First-principles data

With r2SCAN+rVV10, we obtain for monoclinic (P21/c) HfO2 with Mg on 3.12% of the cation sites and compensating vacancies on 1.56% of the O sites (clamped to the polar phase's (111) plane at -2% biaxial strain, in its own lowest orientation, one quasi-random Hf31MgO63 cell) (remark: the monoclinic phase is strongly distorted) an effective coordination number of Mg of 5.4, a mean bond length of Mg of 2.084 Å, an effective coordination number of Hf of 6.3, a mean bond length of Hf of 2.108 Å, an effective coordination number of O of 3.3 and a mean bond length of O of 2.111 Å.